| Compound | Symmetry | System | Method | Remark | Result |
|---|---|---|---|---|---|
| TiN | #225 | Cl hopping between interstitial positions, at rest Cl takes a site of N and pushes that atom out | RPBE + harmonic transition-state theory on rescaled r2SCAN geometries and vibrations | not checked against measurements; the small cell strains the interstitial, raising its energy; the small cell strains the saddle, raising its energy; most of the impurity would be trapped at vacancies, so a measured diffusivity would be lower | log10 of the diffusion coefficient in m²/s at 100 °C -42.3; log10 of the diffusion coefficient in m²/s at 400 °C -26.8; log10 of the diffusion coefficient in m²/s at 800 °C -19.7; effective activation energy of diffusivity, −kB d(ln D)/d(1/T), at 400 °C 2.57 eV; log₁₀[D₀/(m² s⁻¹)] at 400 °C -7.6 |
| TaN | #187 | B hopping between interstitial positions, at rest B takes a site of N and pushes that atom out, in the slowest direction, along [001] | r2SCAN + harmonic transition-state theory | not checked against measurements; the path seems to pass a lower site, so the real barrier is higher; most of the impurity would be trapped at vacancies, so a measured diffusivity would be lower; reaching this path from the most stable site may cost more | log10 of the diffusion coefficient in m²/s at 100 °C -44.0; log10 of the diffusion coefficient in m²/s at 400 °C -27.4; log10 of the diffusion coefficient in m²/s at 800 °C -19.6; effective activation energy of diffusivity, −kB d(ln D)/d(1/T), at 400 °C 2.77 eV; log₁₀[D₀/(m² s⁻¹)] at 400 °C -6.7 |
| AlCo | #221 | S hopping between interstitial positions | r2SCAN+rVV10 + harmonic transition-state theory on rescaled r2SCAN geometries and vibrations | not checked against measurements; run without spin, though r2SCAN would give the crystal moments; the small cell strains the interstitial, raising its energy; the small cell strains the saddle, raising its energy; most of the impurity would be trapped at vacancies, so a measured diffusivity would be lower | log10 of the diffusion coefficient in m²/s at 100 °C -14.8; log10 of the diffusion coefficient in m²/s at 400 °C -11.3; log10 of the diffusion coefficient in m²/s at 800 °C -9.6; effective activation energy of diffusivity, −kB d(ln D)/d(1/T), at 400 °C 0.58 eV; log₁₀[D₀/(m² s⁻¹)] at 400 °C -6.9 |
| Al3Sc | Pm-3m | P migration by the interstitial mechanism | PBEsol + harmonic transition-state theory on rescaled r2SCAN geometries and vibrations | not checked against measurements; most of the impurity would be trapped at vacancies, so a measured diffusivity would be lower | log10 of the diffusion coefficient in m²/s at 100 °C -28.7; log10 of the diffusion coefficient in m²/s at 400 °C -18.8; log10 of the diffusion coefficient in m²/s at 800 °C -14.3; effective activation energy of diffusivity, −kB d(ln D)/d(1/T), at 400 °C 1.63 eV; log₁₀[D₀/(m² s⁻¹)] at 400 °C -6.6 |
| NiSi | #62 | F hopping between interstitial positions, on the way F takes a site of Si and pushes that atom out, in the fastest direction, along [010] | r2SCAN + harmonic transition-state theory | not checked against measurements; most of the impurity would be trapped at vacancies, so a measured diffusivity would be lower | log10 of the diffusion coefficient in m²/s at 100 °C -15.9; log10 of the diffusion coefficient in m²/s at 400 °C -11.7; log10 of the diffusion coefficient in m²/s at 800 °C -9.8; effective activation energy of diffusivity, −kB d(ln D)/d(1/T), at 400 °C 0.68 eV; log₁₀[D₀/(m² s⁻¹)] at 400 °C -6.6 |
| RhSi | #62 | B hopping between interstitial positions, in the slowest direction, along [010] | PBEsol + harmonic transition-state theory on rescaled r2SCAN geometries and vibrations | not checked against measurements | log10 of the diffusion coefficient in m²/s at 100 °C -28.0; log10 of the diffusion coefficient in m²/s at 400 °C -18.3; log10 of the diffusion coefficient in m²/s at 800 °C -13.9; effective activation energy of diffusivity, −kB d(ln D)/d(1/T), at 400 °C 1.61 eV; log₁₀[D₀/(m² s⁻¹)] at 400 °C -6.3 |
| Ir | Fm-3m | He migration by the interstitial mechanism | r2SCAN+rVV10 + harmonic transition-state theory on rescaled r2SCAN geometries and vibrations | not checked against measurements; most of the impurity would be trapped at vacancies, so a measured diffusivity would be lower | log10 of the diffusion coefficient in m²/s at 100 °C -9.6; log10 of the diffusion coefficient in m²/s at 400 °C -8.6; log10 of the diffusion coefficient in m²/s at 800 °C -8.2; effective activation energy of diffusivity, −kB d(ln D)/d(1/T), at 400 °C 0.14 eV; log₁₀[D₀/(m² s⁻¹)] at 400 °C -7.5 |
| TaC | #225 | H hopping between interstitial positions, no tunneling | r2SCAN+rVV10 + harmonic transition-state theory on rescaled r2SCAN geometries and vibrations | not checked against measurements; most of the impurity would be trapped at vacancies, so a measured diffusivity would be lower | log10 of the diffusion coefficient in m²/s at 100 °C -11.1; log10 of the diffusion coefficient in m²/s at 400 °C -9.0; log10 of the diffusion coefficient in m²/s at 800 °C -8.0; effective activation energy of diffusivity, −kB d(ln D)/d(1/T), at 400 °C 0.35 eV; log₁₀[D₀/(m² s⁻¹)] at 400 °C -6.4 |
| MoC | #187 | H hopping between interstitial positions, no tunneling, in the slowest direction, within the (001) plane | PBEsol + harmonic transition-state theory on rescaled r2SCAN geometries and vibrations | not checked against measurements; the barrier along one axis is at rougher settings; one hop wasn't confirmed by a DFT saddle, so a barrier may be higher | log10 of the diffusion coefficient in m²/s at 100 °C -22.3; log10 of the diffusion coefficient in m²/s at 400 °C -15.0; log10 of the diffusion coefficient in m²/s at 800 °C -11.6; effective activation energy of diffusivity, −kB d(ln D)/d(1/T), at 400 °C 1.22 eV; log₁₀[D₀/(m² s⁻¹)] at 400 °C -5.8 |
| TiSi2 | #70 | Cl hopping between interstitial positions, at rest Cl takes a site of Si and pushes that atom out, with a the shortest axis and c the longest, in the slowest direction, along [010] | r2SCAN+rVV10 + harmonic transition-state theory on rescaled r2SCAN geometries and vibrations | not checked against measurements; most of the impurity would be trapped at vacancies, so a measured diffusivity would be lower | log10 of the diffusion coefficient in m²/s at 100 °C -29.0; log10 of the diffusion coefficient in m²/s at 400 °C -19.1; log10 of the diffusion coefficient in m²/s at 800 °C -14.4; effective activation energy of diffusivity, −kB d(ln D)/d(1/T), at 400 °C 1.66 eV; log₁₀[D₀/(m² s⁻¹)] at 400 °C -6.7 |
| additional H atom in a-TiN | - | mean over cells, no tunneling | RPBE + harmonic transition-state theory on rescaled r2SCAN geometries and vibrations | not checked against measurements; for H in metallic glasses such barriers are mostly above the measured ones; a learned potential made the glass; may be off by several orders of magnitude | log₁₀ D (D in m²/s) at 25 °C -36.8; log₁₀ D (D in m²/s) at 100 °C -30.7; log₁₀ D (D in m²/s) at 400 °C -19.7 |
| Pt | Fm-3m | C migration by the interstitial mechanism | r2SCAN+rVV10 + harmonic transition-state theory on rescaled r2SCAN geometries and vibrations | the same calculation in r2SCAN missed its lab check on diffusivities; run without spin, though r2SCAN would give the crystal moments | log10 of the diffusion coefficient in m²/s at 100 °C -21.7; log10 of the diffusion coefficient in m²/s at 400 °C -14.8; log10 of the diffusion coefficient in m²/s at 800 °C -11.6; effective activation energy of diffusivity, −kB d(ln D)/d(1/T), at 400 °C 1.15 eV; log₁₀[D₀/(m² s⁻¹)] at 400 °C -6.2 |
| AlRu | #221 | Ar hopping between interstitial positions | r2SCAN + harmonic transition-state theory | not checked against measurements; the small cell strains the interstitial, raising its energy; the small cell strains the saddle, raising its energy; the barrier differs much at the rougher settings that chose the path; rough, as the barrier is comparable to kT; most of the impurity would be trapped at vacancies, so a measured diffusivity would be lower | log10 of the diffusion coefficient in m²/s at 100 °C -8.6; log10 of the diffusion coefficient in m²/s at 400 °C -8.0; log10 of the diffusion coefficient in m²/s at 800 °C -7.7; effective activation energy of diffusivity, −kB d(ln D)/d(1/T), at 400 °C 0.11 eV; log₁₀[D₀/(m² s⁻¹)] at 400 °C -7.2 |
| VSi2 | #180 | H hopping between interstitial positions, no tunneling, in the fastest direction, along [001] | r2SCAN + harmonic transition-state theory | not checked against measurements | log10 of the diffusion coefficient in m²/s at 100 °C -11.9; log10 of the diffusion coefficient in m²/s at 400 °C -9.4; log10 of the diffusion coefficient in m²/s at 800 °C -8.2; effective activation energy of diffusivity, −kB d(ln D)/d(1/T), at 400 °C 0.42 eV; log₁₀[D₀/(m² s⁻¹)] at 400 °C -6.2 |
| AlIr | #221 | P hopping between interstitial positions | RPBE + harmonic transition-state theory on rescaled r2SCAN geometries and vibrations | not checked against measurements; the real crystal is probably full of vacancies, unlike this ideal one; the small cell strains the interstitial, raising its energy; the small cell strains the saddle, raising its energy; most of the impurity would be trapped at vacancies, so a measured diffusivity would be lower | log10 of the diffusion coefficient in m²/s at 100 °C -15.0; log10 of the diffusion coefficient in m²/s at 400 °C -11.4; log10 of the diffusion coefficient in m²/s at 800 °C -9.7; effective activation energy of diffusivity, −kB d(ln D)/d(1/T), at 400 °C 0.60 eV; log₁₀[D₀/(m² s⁻¹)] at 400 °C -6.9 |
| additional Cl atom in a-MoN | - | mean over cells, no tunneling | r2SCAN + harmonic transition-state theory | not checked against measurements; a site's energy may be too low, if the glass itself settled; a most stable site has a host atom moved to another place, and a lower one may have been missed; mostly host atoms move at a saddle, so the prefactor is poor; the glass itself settled at a site, which makes this unsure; leaves out a cell with no converged saddle; for H in metallic glasses such barriers are mostly above the measured ones; a learned potential made the glass; may be off by several orders of magnitude | log₁₀ D (D in m²/s) at 25 °C -87.2; log₁₀ D (D in m²/s) at 100 °C -71.2; log₁₀ D (D in m²/s) at 400 °C -42.8 |
| additional B atom in a-Ta2N | - | mean over cells, no tunneling | PBEsol + harmonic transition-state theory on rescaled r2SCAN geometries and vibrations | not checked against measurements; an unconverged hop may be higher; for H in metallic glasses such barriers are mostly above the measured ones; a learned potential made the glass; may be off by several orders of magnitude | log₁₀ D (D in m²/s) at 25 °C -56.4; log₁₀ D (D in m²/s) at 100 °C -46.4; log₁₀ D (D in m²/s) at 400 °C -28.6 |
| CuAl2 | I4/mcm | Cl migration by the interstitial mechanism, in the fastest direction, along [001] | r2SCAN + harmonic transition-state theory | not checked against measurements; most of the impurity would be trapped at vacancies, so a measured diffusivity would be lower | log10 of the diffusion coefficient in m²/s at 100 °C -21.8; log10 of the diffusion coefficient in m²/s at 400 °C -14.9; log10 of the diffusion coefficient in m²/s at 800 °C -11.7; effective activation energy of diffusivity, −kB d(ln D)/d(1/T), at 400 °C 1.15 eV; log₁₀[D₀/(m² s⁻¹)] at 400 °C -6.3 |
| an extra O atom in amorphous Ru50Ta50 | - | mean over cells, no tunneling | r2SCAN + harmonic transition-state theory | not checked against measurements; for H in metallic glasses such barriers are mostly above the measured ones; a learned potential made the glass; may be off by several orders of magnitude | log₁₀ D (D in m²/s) at 25 °C -35.8; log₁₀ D (D in m²/s) at 100 °C -29.9; log₁₀ D (D in m²/s) at 400 °C -19.5 |
| Al2Pt | #225 | Cl hopping between interstitial positions | r2SCAN + harmonic transition-state theory | not checked against measurements; a lower, broken-up form of the interstitial isn't counted; an unconverged hop may be higher; the barrier differs much at the rougher settings that chose the path; most of the impurity would be trapped at vacancies, so a measured diffusivity would be lower | log10 of the diffusion coefficient in m²/s at 100 °C -11.6; log10 of the diffusion coefficient in m²/s at 400 °C -9.9; log10 of the diffusion coefficient in m²/s at 800 °C -9.2; effective activation energy of diffusivity, −kB d(ln D)/d(1/T), at 400 °C 0.27 eV; log₁₀[D₀/(m² s⁻¹)] at 400 °C -7.9 |
| Al3Nb | #139 | F hopping between interstitial positions, in the fastest direction, within the (001) plane | RPBE + harmonic transition-state theory on rescaled r2SCAN geometries and vibrations | not checked against measurements; a lower path may have been missed; the barrier differs much at the rougher settings that chose the path | log10 of the diffusion coefficient in m²/s at 100 °C -10.9; log10 of the diffusion coefficient in m²/s at 400 °C -9.0; log10 of the diffusion coefficient in m²/s at 800 °C -8.1; effective activation energy of diffusivity, −kB d(ln D)/d(1/T), at 400 °C 0.32 eV; log₁₀[D₀/(m² s⁻¹)] at 400 °C -6.6 |
| TaB2 | #191 | H hopping between interstitial positions, no tunneling, in the fastest direction, within the (001) plane | r2SCAN+rVV10 + harmonic transition-state theory on rescaled r2SCAN geometries and vibrations | not checked against measurements; the real crystal is probably full of vacancies, unlike this ideal one; most of the impurity would be trapped at vacancies, so a measured diffusivity would be lower | log10 of the diffusion coefficient in m²/s at 100 °C -12.4; log10 of the diffusion coefficient in m²/s at 400 °C -9.8; log10 of the diffusion coefficient in m²/s at 800 °C -8.6; effective activation energy of diffusivity, −kB d(ln D)/d(1/T), at 400 °C 0.44 eV; log₁₀[D₀/(m² s⁻¹)] at 400 °C -6.5 |
| TiSi | #62 | B hopping between interstitial positions, in the slowest direction, along [001] | r2SCAN + harmonic transition-state theory | not checked against measurements; most of the impurity would be trapped at vacancies, so a measured diffusivity would be lower | log10 of the diffusion coefficient in m²/s at 100 °C -33.1; log10 of the diffusion coefficient in m²/s at 400 °C -21.0; log10 of the diffusion coefficient in m²/s at 800 °C -15.3; effective activation energy of diffusivity, −kB d(ln D)/d(1/T), at 400 °C 2.02 eV; log₁₀[D₀/(m² s⁻¹)] at 400 °C -5.9 |
| MoN | #62 | H hopping between interstitial positions, no tunneling, in the fastest direction, along [010] | PBEsol + harmonic transition-state theory on rescaled r2SCAN geometries and vibrations | not checked against measurements; most of the impurity would be trapped at vacancies, so a measured diffusivity would be lower | log10 of the diffusion coefficient in m²/s at 100 °C -20.3; log10 of the diffusion coefficient in m²/s at 400 °C -13.9; log10 of the diffusion coefficient in m²/s at 800 °C -10.9; effective activation energy of diffusivity, −kB d(ln D)/d(1/T), at 400 °C 1.07 eV; log₁₀[D₀/(m² s⁻¹)] at 400 °C -5.8 |
| Ru | #194 | P hopping between interstitial positions, in the slowest direction, within the (001) plane | r2SCAN+rVV10 + harmonic transition-state theory on rescaled r2SCAN geometries and vibrations | not checked against measurements; the small cell strains the interstitial, raising its energy; the small cell strains the saddle, raising its energy; most of the impurity would be trapped at vacancies, so a measured diffusivity would be lower | log10 of the diffusion coefficient in m²/s at 100 °C -20.2; log10 of the diffusion coefficient in m²/s at 400 °C -13.9; log10 of the diffusion coefficient in m²/s at 800 °C -11.0; effective activation energy of diffusivity, −kB d(ln D)/d(1/T), at 400 °C 1.04 eV; log₁₀[D₀/(m² s⁻¹)] at 400 °C -6.1 |
| VN | #187 | H hopping between interstitial positions, no tunneling, in the slowest direction, within the (001) plane | PBEsol + harmonic transition-state theory on rescaled r2SCAN geometries and vibrations | not checked against measurements | log10 of the diffusion coefficient in m²/s at 100 °C -30.6; log10 of the diffusion coefficient in m²/s at 400 °C -19.4; log10 of the diffusion coefficient in m²/s at 800 °C -14.2; effective activation energy of diffusivity, −kB d(ln D)/d(1/T), at 400 °C 1.86 eV; log₁₀[D₀/(m² s⁻¹)] at 400 °C -5.5 |
| Ti | #194 | B hopping between interstitial positions, in the slowest direction, along [001] | RPBE + harmonic transition-state theory on rescaled r2SCAN geometries and vibrations | the same calculation in r2SCAN missed its lab check on diffusivities | log10 of the diffusion coefficient in m²/s at 100 °C -24.1; log10 of the diffusion coefficient in m²/s at 400 °C -15.9; log10 of the diffusion coefficient in m²/s at 800 °C -12.0; effective activation energy of diffusivity, −kB d(ln D)/d(1/T), at 400 °C 1.38 eV; log₁₀[D₀/(m² s⁻¹)] at 400 °C -5.5 |
| Ni3Al | Pm-3m | Cl migration by the interstitial mechanism | r2SCAN+rVV10 + harmonic transition-state theory on rescaled r2SCAN geometries and vibrations | not checked against measurements; run without spin, though r2SCAN would give the crystal moments; the small cell strains the interstitial, raising its energy; the small cell strains the saddle, raising its energy; most of the impurity would be trapped at vacancies, so a measured diffusivity would be lower | log10 of the diffusion coefficient in m²/s at 100 °C -22.9; log10 of the diffusion coefficient in m²/s at 400 °C -15.7; log10 of the diffusion coefficient in m²/s at 800 °C -12.4; effective activation energy of diffusivity, −kB d(ln D)/d(1/T), at 400 °C 1.19 eV; log₁₀[D₀/(m² s⁻¹)] at 400 °C -6.8 |
| V2AlC | P63/mmc | H migration by the interstitial mechanism, no tunneling, in the slowest direction, along [001] | r2SCAN + harmonic transition-state theory | not checked against measurements | log10 of the diffusion coefficient in m²/s at 100 °C -35.8; log10 of the diffusion coefficient in m²/s at 400 °C -22.0; log10 of the diffusion coefficient in m²/s at 800 °C -15.7; effective activation energy of diffusivity, −kB d(ln D)/d(1/T), at 400 °C 2.28 eV; log₁₀[D₀/(m² s⁻¹)] at 400 °C -5.0 |
| RuSi | #221 | F hopping between interstitial positions | r2SCAN + harmonic transition-state theory | not checked against measurements; most of the impurity would be trapped at vacancies, so a measured diffusivity would be lower | log10 of the diffusion coefficient in m²/s at 100 °C -16.8; log10 of the diffusion coefficient in m²/s at 400 °C -12.3; log10 of the diffusion coefficient in m²/s at 800 °C -10.2; effective activation energy of diffusivity, −kB d(ln D)/d(1/T), at 400 °C 0.75 eV; log₁₀[D₀/(m² s⁻¹)] at 400 °C -6.7 |
| Au | #225 | O hopping between interstitial positions | r2SCAN+rVV10 + harmonic transition-state theory on rescaled r2SCAN geometries and vibrations | the same calculation in r2SCAN missed its lab check on diffusivities; most of the impurity would be trapped at vacancies, so a measured diffusivity would be lower | log10 of the diffusion coefficient in m²/s at 100 °C -13.5; log10 of the diffusion coefficient in m²/s at 400 °C -10.3; log10 of the diffusion coefficient in m²/s at 800 °C -8.8; effective activation energy of diffusivity, −kB d(ln D)/d(1/T), at 400 °C 0.54 eV; log₁₀[D₀/(m² s⁻¹)] at 400 °C -6.3 |
| Ni | #225 | O hopping between interstitial positions, ferromagnetic | r2SCAN + harmonic transition-state theory on rescaled RPBE geometries and vibrations | the same calculation in RPBE missed its lab check on diffusivities; this functional tends to overestimate metals' moments | log10 of the diffusion coefficient in m²/s at 100 °C -14.0; log10 of the diffusion coefficient in m²/s at 400 °C -10.6; log10 of the diffusion coefficient in m²/s at 800 °C -9.0; effective activation energy of diffusivity, −kB d(ln D)/d(1/T), at 400 °C 0.57 eV; log₁₀[D₀/(m² s⁻¹)] at 400 °C -6.4 |